Calculated properties

1. ilmenite-type LiAsO3 (R-3), -0.8% biaxial strain in the (0001) plane: DFT-PBEsol static permittivity 10.2